DFT results

Q: What does r2SCAN+rVV10 give for I-covered NiAl(110) at a coverage of 13.0 I atoms/nm², starting from the clean surface (cell area 0.92 nm²) (remark: a rebuilt layer, which a real surface needn't reach; from a provisional projection)?
A: The mean ICOHP of the intact back bonds to Ni before the modification (surface Al bonded to 1 I of the added atoms) is -1.38 eV and the mean ICOHP of the intact back bonds to Ni after the modification (surface Al bonded to 1 I of the added atoms) is -1.48 eV.